We ran DFT (LDA) on a Pb dopant on an In site (PbIn) in alpha-copper indium diselenide (1 in every 8 substituted) and found that its calculated gap between the highest occupied and lowest unoccupied levels is 0.000 eV.
We ran DFT-PBEsol on ordered AgBr0.5I0.5(11-20) [No. 160] (d_slab = 8.9 Å) and found that its average nearest-neighbor distance is 2.664 Å, its z_max − z_min of the slab's atomic positions is 7.602 Å and its minimum distance between any two atoms is 2.586 Å.
We ran DFT (LDA) on a neutral Pt vacancy (10-fold site) in Pt2Ge [P31m] (27-atom cell) and found that its density of states within about 0.4 eV of the Fermi energy is 0.250 states/eV per atom.
We ran PBE+D3(BJ) on a neutral S-on-Mo antisite (SMo) in ordered W0.5Mo0.5SSe [No. 156] (24-atom cell, μi = μi(pure element)) and found that its ΔEf is 5.56 eV.
We ran AM05 on ordered CdS0.875Se0.125 [No. 65] and found that its calculated gap between the highest occupied and lowest unoccupied levels is 0.000 eV.
We ran DFT (r2SCAN) on the (001) surface of NaMgF3 [Pnma] (5.3 Å film) and found that its average nearest-neighbor distance is 1.985 Å, its z_max − z_min of the slab's atomic positions is 4.532 Å and its minimum distance between any two atoms is 1.892 Å.
We ran DFT-PBEsol on the (100) surface of ZrTiSi2 [P21/m] (10.3 Å film) and found that its electron work function is 3.64 eV.
When Hf4SnGeSi2O16 [P-4m2] is calculated with HSE06@PBE, the calculated Eg is 5.58 eV.
When ordered Mg0.4Zn0.6S0.6Se0.4 [No. 160] is calculated with DFT-PBEsol, the lattice parameter a is 3.935 Å, the c lattice constant is 48.78 Å, the crystallographic density Dx is 3.800 g cm⁻³, the average nearest-neighbor distance is 2.379 Å and the minimum distance between any two atoms is 2.315 Å.
We ran DFT (LDA) on GeSi3 [P3m1] and found that its calculated gap between the highest occupied and lowest unoccupied levels is 0.105 eV.
When SnSiO4 [C2221] is calculated with HSE06@PBE, the calculated Eg is 4.82 eV.
Experiment gives AlAs (F-43m) an ionisation energy of 6 eV. When wurtzite aluminum arsenide(11-20) (d_slab = 8.0 Å) is calculated with DFT-PBEsol, the VBM depth below vacuum is 5.54 eV.